First-principles data

the C14 HfFe2(0001) surface was studied in r2SCAN meta-GGA, where its surface energy per unit area equals 2.60 J m⁻².
Within r2SCAN meta-GGA, CsLiFe2Se4 (space group No. 28) is found to have a net magnetization of 0.00 Bohr magnetons per atom.
Ca2VO4 (space group No. 61) was studied in r2SCAN+U, where its ρ equals 3.82 g/cm3 and its formation energy with respect to competing phases equals 14 meV atom⁻¹.
Within r2SCAN meta-GGA, RbFeTe2 (space group No. 119) is found to have a net magnetization of 0.00 Bohr magnetons per atom.
Within r2SCAN meta-GGA, Sr2YAlO5 (space group No. 136) is found to have a formation energy from the elements of -3.35 eV per atom.
Within r2SCAN meta-GGA, Ba2ZrPoO6 (space group No. 225) is found to have a net magnetization of 0.00 Bohr magnetons per atom.
Within DD-r2SCANH, phosphoryl nitride (space group No. 5) is found to have a calculated VBM–CBM gap of 6.15 eV.
Ba2MoTcO6 (space group No. 225) (double counting: following, bands: r2scan, kelvin: 600) was studied in r2SCAN+DMFT at 600 K, where its magnetic-ion character at the poorer band edge in DMFT, set to 0 if gapless or if a wide band determines the gap equals 0.00 %.
Nb5MoBiSb (space group No. 25) was studied in r2SCAN meta-GGA, where its volume per atom equals 18.4 Å^3/atom.
Within r2SCAN+rVV10, BiGeRuO7 (space group No. 5) is found to have a ρ of 6.63 g/cm3, a formation energy with respect to competing phases of 175 meV atom⁻¹, an atomization energy per atom of 4.48 eV per atom and a density of states at the Fermi level of 0.28 per eV per atom.
wurtzite cobalt monoxide (space group No. 186) was studied in r2SCAN+U, where its net magnetization equals 0.00 Bohr magnetons per atom.
Within r2SCANh, Ag2ZrTiN2S2 (space group No. 6) is found to have a formation energy from the elements of -1.16 eV per atom.
Within r2SCAN+rVV10, Rb3TlI4 (space group No. 166) is found to have a ρ of 4.28 g/cm3, a formation energy with respect to competing phases of 9 meV atom⁻¹ and an atomization energy per atom of 2.79 eV per atom.
NaCoTaO4 (space group No. 7) was studied in r2SCAN+U, where its ρ equals 6.52 g/cm3.
Within r2SCAN+rVV10, Ti2SeS2 (space group No. 2) is found to have a formation energy from the elements of -1.58 eV per atom.
Cs2AgAu (space group Fm-3m) was studied in r2SCAN meta-GGA, where its volume per atom equals 41.1 Å^3/atom.
Fe4NiPt2Ga (space group No. 139) was studied in r2SCAN meta-GGA, where its formation energy from the elements equals -0.29 eV per atom.
Ru3Te5 (space group Cm) was studied in r2SCAN+rVV10, where its ρ equals 8.77 g/cm3, its formation energy with respect to competing phases equals 51 meV atom⁻¹, its atomization energy per atom equals 4.41 eV per atom and its density of states at the Fermi level equals 0.12 per eV per atom.
VMn4B3 (space group No. 140) (double counting: fixed, bands: r2scan, kelvin: 600) was studied in r2SCAN+DMFT at 600 K with a fixed double counting, paramagnetic, where its paramagnetic DMFT band gap equals 0.0 eV, its largest long-lived local moment along one axis in paramagnetic DMFT equals 0.70 Bohr magnetons and its max. local √⟨m_z²⟩ (DMFT) equals 2.04 Bohr magnetons.
Ni2SiTe4 (space group No. 12) was studied in r2SCAN+rVV10, where its ρ equals 6.47 g/cm3, its formation energy with respect to competing phases equals 60 meV atom⁻¹, its atomization energy per atom equals 3.71 eV per atom and its density of states at the Fermi level equals 0.20 per eV per atom.
Within r2SCAN meta-GGA, the K2Na2VMo3O12(112) surface (space group No. 99) is found to have a surface energy per unit area of 0.90 J m⁻².
Within r2SCAN+rVV10, Rb2(NH2)Cl (space group No. 166) is found to have a calculated smallest direct band-gap energy E_g,dir of 2.79 eV.
Within HSE06 hybrid DFT, NbV7O8 (space group No. 35) is found to have a volume per atom of 10.0 Å^3/atom.
Within r2SCAN+U, Cu3O4 (space group No. 4) is found to have a ρ of 5.49 g/cm3 and a formation energy with respect to competing phases of 149 meV atom⁻¹.
FePdSnGeS4 (space group No. 7) was studied in r2SCAN+rVV10, where its largest local moment equals 3.20 Bohr magnetons, its μ_0M equals 0.00 T and its min(E_non-FM) − E_FM equals -80 meV per magnetic atom.
Zr2Ir2SbAs (space group P-4m2) was studied in r2SCAN meta-GGA, where its compression modulus equals 165 GPa.
Y2SnSe4 (space group No. 25) was studied in r2SCAN+rVV10, where its net magnetization equals 0.00 Bohr magnetons per atom.
Within r2SCAN+U, MnFeGa2Rh4O12 (space group No. 187) is found to have an E(trial's own order) − E(lowest order found, collinear or not) of 17.1 meV per magnetic atom, an energy lowering due to spin noncollinearity with the structure frozen of 20.7 meV per magnetic atom, a ∠(S_i, S_j) for the closest spins that are neither parallel nor antiparallel of 120 deg, a noncollinear stabilization energy relative to the most stable collinear configuration of 17.1 meV per magnetic atom, an energy gain of noncoplanar order over the lowest coplanar or collinear state of 0.0 meV per magnetic atom and a stabilization energy of the lowest collinear or noncollinear state relative to the ferromagnet of 185 meV per magnetic atom.
Within r2SCAN meta-GGA, Zr2RuO6 (space group No. 14) is found to have a formation energy from the elements of -2.78 eV per atom.
Sr3ZrO5 (space group P21) was studied in r2SCAN meta-GGA, where its ρ equals 4.86 g/cm3, its formation energy with respect to competing phases equals 82 meV atom⁻¹ and its atomization energy per atom equals 6.05 eV per atom.
CaHfGe2 (space group No. 62) was studied in r2SCAN meta-GGA, where its ρ equals 6.45 g/cm3, its formation energy with respect to competing phases equals 133 meV atom⁻¹, its atomization energy per atom equals 4.65 eV per atom and its density of states at the Fermi level equals 0.06 per eV per atom.
In2AlTe3 (space group No. 12) (light: sun, lifetime: 1, gap: HSE06, bands: semilocal) was studied in a photovoltaic cell's simulation (drift-diffusion, with HSE06's gap and AMSET on r2SCAN's bands), where its solar cell efficiency equals 13.9 %, its V_oc under sunlight equals 0.72 V, its short-circuit current density J_sc normalized to solar irradiance equals 255 mA/W and its solar cell fill factor in sunlight equals 76 %.